Simulation summary

| Crystal | Symmetry | Functional | Remark | Result |
|---|---|---|---|---|
| Sr2InReN4 | P-1 | r2SCAN meta-GGA | - | stiffness coefficient c24 12.4 GPa; stiffness coefficient c25 7.8 GPa; stiffness coefficient c26 5.0 GPa; stiffness coefficient c34 13.2 GPa; stiffness coefficient c35 -4.5 GPa; stiffness coefficient c36 4.6 GPa |
| Sc3Mg3PdGe2 | P-62m | r2SCAN meta-GGA | - | stiffness coefficient c11 146 GPa; stiffness coefficient c12 41.6 GPa; stiffness coefficient c13 60.3 GPa; stiffness coefficient c33 131 GPa; stiffness coefficient c44 74.8 GPa |
| CrMn3Pd12 | P4/mmm | r2SCAN meta-GGA | - | stiffness coefficient c11 201 GPa; stiffness coefficient c12 144 GPa; stiffness coefficient c13 144 GPa; stiffness coefficient c33 200 GPa; stiffness coefficient c44 85.1 GPa; stiffness coefficient c66 85.2 GPa |
| C9H11Cl2NO2 | C2/m | r2SCAN+rVV10 | - | stiffness coefficient c11 46.7 GPa; stiffness coefficient c12 -0.4 GPa; stiffness coefficient c13 6.3 GPa; stiffness coefficient c22 23.6 GPa; stiffness coefficient c23 10.5 GPa; stiffness coefficient c33 15.2 GPa |
| Mg4Ga3 | P-3 | r2SCAN meta-GGA | - | stiffness coefficient c15 3.3 GPa |
| C10H16MnO9S | P21 | r2SCAN+rVV10 | - | stiffness coefficient c46 0.2 GPa |
| TaNiRhCu | I-4m2 | r2SCAN meta-GGA | - | stiffness coefficient c11 290 GPa; stiffness coefficient c12 202 GPa; stiffness coefficient c13 208 GPa; stiffness coefficient c33 332 GPa; stiffness coefficient c44 117 GPa; stiffness coefficient c66 149 GPa |
| RbVO2(SeO4)·3H2O | P21 | r2SCAN meta-GGA | - | stiffness coefficient c46 -0.8 GPa |
| LaNiRhP2 | P4/nmm | r2SCAN meta-GGA | - | stiffness coefficient c11 234 GPa; stiffness coefficient c12 110 GPa; stiffness coefficient c13 107 GPa; stiffness coefficient c33 237 GPa; stiffness coefficient c44 104 GPa; stiffness coefficient c66 74.6 GPa |
| YInS3 | Ama2 | r2SCAN+rVV10 | elastically unstable | stiffness coefficient c11 88.0 GPa; stiffness coefficient c12 15.7 GPa; stiffness coefficient c13 26.1 GPa; stiffness coefficient c22 21.8 GPa; stiffness coefficient c23 8.8 GPa; stiffness coefficient c33 79.5 GPa |
| ordered Sr3SbAs0.5P0.5 | P21/c | r2SCAN+rVV10 | - | stiffness coefficient c46 -0.4 GPa |
| Ca4Zn3Al | R-3m | r2SCAN meta-GGA | - | stiffness coefficient c11 76.9 GPa; stiffness coefficient c12 22.4 GPa; stiffness coefficient c13 12.0 GPa; stiffness coefficient c33 86.2 GPa; stiffness coefficient c44 22.1 GPa; stiffness coefficient c14 -12.1 GPa |
| ScHf3Zr2N6 | C2/m | r2SCAN meta-GGA | - | stiffness coefficient c44 216 GPa; stiffness coefficient c55 153 GPa; stiffness coefficient c66 150 GPa; stiffness coefficient c15 34.6 GPa; stiffness coefficient c25 -18.4 GPa; stiffness coefficient c35 -8.1 GPa |
| Ca2Zn2Ge | C2/m | r2SCAN meta-GGA | - | stiffness coefficient c44 42.6 GPa; stiffness coefficient c55 31.8 GPa; stiffness coefficient c66 33.3 GPa; stiffness coefficient c15 4.0 GPa; stiffness coefficient c25 1.7 GPa; stiffness coefficient c35 6.5 GPa |
| PdVF6 | P-1 | r2SCAN+U | - | stiffness coefficient c24 -17.5 GPa; stiffness coefficient c25 10.1 GPa; stiffness coefficient c26 0.7 GPa; stiffness coefficient c34 -1.3 GPa; stiffness coefficient c35 -3.5 GPa; stiffness coefficient c36 -2.1 GPa |
| Ba2Mg3Zn2 | C2/m | r2SCAN meta-GGA | - | stiffness coefficient c46 1.8 GPa |